Q: What does PBEsol+DMFT give for a neutral Se vacancy defect (v_Se) (next to 3 Li, 2 Mn and 1 Sc) in Li2ScMnSe4 (P2/m, no. 10) (32-site supercell)?
A: The max. long-lived d moment (PM state) is 4.441 Bohr magnetons and the largest unscreened (instantaneous) d-shell local moment is 4.488 Bohr magnetons.

Q: What does PBEsol+DMFT give for substitutional Be on the Si site (Be_Si) in beta-MoSi2 (P6_222, no. 180) (1/18 substitution)?
A: The max. long-lived d moment (PM state) is 0.103 Bohr magnetons and the largest unscreened (instantaneous) d-shell local moment is 1.688 Bohr magnetons.

Task: estimate the PBEsol+DMFT result for TiAl5 (C2/m, no. 12).
Answer: max. long-lived d moment (PM state) 0.322 Bohr magnetons, largest unscreened (instantaneous) d-shell local moment 1.702 Bohr magnetons and mass enhancement m*/m 1.164

Task: estimate the PBEsol+DMFT result for substitutional Li on the Ni site (Li_Ni) in ScMnNi4 (F-43m, no. 216) (1/16 substitution).
Answer: max. long-lived d moment (PM state) 3.776 Bohr magnetons and largest unscreened (instantaneous) d-shell local moment 3.882 Bohr magnetons